First-principles data

trigonal Ca1 Mg5 Sb4 in P-3m1, at the lattice parameters of CaMg5As4; PBE0; calculated band gap: 1.36 eV
Zr2MoAu in Fm-3m, +2% biaxial strain in the (001) plane; HISS; calculated band gap: 0.00 eV
tetragonal As1 Ge1 V1 in I4mm; HSE06; calculated band gap: 0.00 eV
FeRh3Ga2 in P4/mmm; HSE06; calculated band gap: 0.00 eV
tetragonal C1 Ge1 Si2 in P-4m2, P = 2.5 GPa; GFN1-xTB (tight binding); calculated band gap: 0.00 eV
orthorhombic C2 Hf1 Nb1 Ta1 in Imm2, (001)-plane biaxial strain: +2%, cell clamped out of plane; r²SCAN+SOC; calculated band gap: 0.00 eV
trigonal Cu1 La1 S2 in P3m1, P = 3 GPa; WC; calculated band gap: 1.48 eV
trigonal Ag1 Ir1 S2 in P-3m1; HSE06; calculated band gap: 1.36 eV